Calculated properties

| Formula | System | Functional | Remark | Out-of-plane polar cation-anion offset in cation plane 2 [Å] | Out-of-plane polar cation-anion offset in cation plane 3 [Å] | Out-of-plane polar cation-anion offset in cation plane 4 [Å] | Out-of-plane polar cation-anion offset in cation plane 5 [Å] | Out-of-plane polar cation-anion offset in cation plane 6 [Å] | Out-of-plane polar cation-anion offset in cation plane 7 [Å] |
|---|---|---|---|---|---|---|---|---|---|
| w-AlN(0001) capacitor (Pt(111) electrodes, shorted, V = 0) | 8 cation planes thick, fcc Pt strained to fit the film, abrupt single-domain model, with 1 N removed and 1 O added for each outermost cation at its top interface, polarized away from the top interface, planes counted from the interface that the polarization points away from | r²SCAN+rVV10 | not checked against measurements; an electrode reconstructed | 0.60 | 0.60 | 0.60 | 0.60 | 0.60 | 0.60 |